1. Ir(EtCp)(chd) adsorbed on Ir(211) precovered with 7.7 O per nm², 1.82 nm² cell, chd: 1,3-cyclohexadiene: rev-vdW-DF2 (remark: an adsorbate's ring lies on the surface, and has nearly left its metal) net Bader charge of the adsorbate 0.37 e
2. AlH3(N(CH3)3) adsorbed on Ru(0001) precovered with 2.5 acac per nm², 1.59 nm² cell, acac: acetylacetonate: rev-vdW-DF2 net Bader charge of the adsorbate 0.77 e, work function shift upon adsorption -0.86 eV, harmonic ν_max of the adsorbate 3055 cm^-1
3. OH adsorbed on CO-precovered Rh(211) with 9.4 CO per nm², 1.07 nm² cell: rev-vdW-DF2 net Bader charge of the adsorbate -0.35 e, work function shift upon adsorption -0.06 eV, harmonic ν_max of the adsorbate 3517 cm^-1
4. SiH4* on CO-precovered Si-terminated t-WSi2(112) (9.6 CO per nm²), 1.24 nm² cell: rev-vdW-DF2 (remark: the surface itself rearranges; the layer rearranges into a lower form than its reference; the layer has a lower arrangement that the search missed; the search may have missed a lower arrangement of the layer; may include a further rebuilding of the surface; the layer is metastable) net Bader charge of the adsorbate 0.06 e, work function shift upon adsorption -0.25 eV, harmonic ν_max of the adsorbate 2213 cm^-1
5. Ru(C6H6)(chd) adsorbed on Al-terminated RuAl(100) precovered with 22.3 Ru per nm², 1.61 nm² cell, chd: 1,3-cyclohexadiene: rev-vdW-DF2 (remark: the surface itself rearranges; an adsorbate's ring lies on the surface, and has nearly left its metal; it may split as it lands; the search may have missed a lower arrangement of the layer) net Bader charge of the adsorbate -0.77 e, work function shift upon adsorption -1.07 eV, harmonic ν_max of the adsorbate 3082 cm^-1
6. ZrCp(NMe2)3 adsorbed on hydroxylated rutile SnO2(110), with 4.7 terminal OH and 4.7 bridging OH per nm², coverage 0.78 per nm², intact: r2SCAN+rVV10 (remark: the gap nearly closes, so it's sensitive to the cell and method; at best metastable, as a reacted form is lower in r2SCAN+rVV10) net Bader charge of the adsorbate 0.10 e, ΔE_vac on adsorption -0.54 eV
7. CH2C(CH2)N adsorbed on Ni/Si-terminated NiSi(010) (axes b < a < c): rev-vdW-DF2 net Bader charge of the adsorbate -1.92 e, work function shift on adsorption at 1 adsorbate per 1.16 nm² -0.43 eV, harmonic ν_max of the adsorbate 3115 cm^-1
8. MoOCl3 adsorbed on Mo(110) precovered with 10.7 NH per nm², 1.12 nm² cell: rev-vdW-DF2 (remark: the layer rearranges into a higher form than its reference, and a lower one may exist; it may split as it lands) net Bader charge of the adsorbate -1.73 e, work function shift upon adsorption 1.29 eV, harmonic ν_max of the adsorbate 533 cm^-1